ThSb₃N (P2₁/m) by DFT-LDA -> density 8.17 g/cm³, energy above competing phases 39 meV/atom, states at Fermi level 0.20 per eV per atom
Sn (P6/mmm) by r2SCAN+rVV10 -> shear modulus 28 GPa, Young's modulus 72 GPa; vs experimental value: Sn (I41/amd): Young's modulus = 44.3 GPa (298 K); Sn (β (tetragonal), I41/amd): shear modulus = 20.6 GPa
WCs₆O₄TeF₂ (F4̄3m) by r2SCAN+rVV10 -> volume 31 Å³/atom
SnTiO₄ (P2/c) by r²SCAN -> density 5.79 g/cm³, energy above competing phases 21 meV/atom, cohesive energy 5.80 eV/atom
Zr4CoNi3Ge4 (P-43m) by r²SCAN -> energy of formation -0.8 eV/atom
Ta₃AgLa₁₂O₂₈ (P2/m) by r2SCANh -> calculated band gap 1.3 eV
Ga₃BAs₄ (Pmn2₁), (010) slab by r²SCAN -> ionization energy 5.0 eV
Ti13Nb3N16 (Pm-3m) by r²SCAN -> density 6.00 g/cm³, energy above competing phases 44 meV/atom, cohesive energy 6.69 eV/atom, states at Fermi level 0.42 per eV per atom
Co5Si (P-3m1), (01-12) surface by r²SCAN -> work function 4.9 eV
NbNaTe₂ (P6₃/mmc), (101̄0) slab by r2SCAN+rVV10 -> surface energy 0.5 J/m2
matlockite-type bismuth oxyiodide by DD-r2SCANH with spin-orbit coupling -> calculated band gap 2.2 eV; vs experimental value: band gap = 1.8 eV (PbFCl type, approximate)
SnNi₂AgTe₂ (P6₃/mmc) by r²SCAN -> density 8.19 g/cm³, cohesive energy 3.49 eV/atom, states at Fermi level 0.379 per eV per atom
HgNa₂SiO₄ (Pc), Hᵢ by the study of a defect in DD-RSH-CAM (with r2SCAN's lattice and size correction) -> interstitial hydrogen's donor level below the conduction-band bottom, by DD-RSH-CAM 0.67 eV, defect's acceptor level by DD-RSH-CAM, above the valence-band top 4.49 eV, defect's deepest level by DD-RSH-CAM, from the nearer band edge 0.67 eV, formation energy of interstitial H⁺ at the valence-band top, from H2 gas, by DD-RSH-CAM -3.24 eV
NiHfTiO5 (Pnma) by r2SCAN+U -> calculated band gap 3.1 eV
NbAlB4 (P6/mmm) by r²SCAN -> net moment 0.0 μB/atom
gallium monoxide (P6₃/mmc) by rev-vdW-DF2 -> net moment 0.0 μB/atom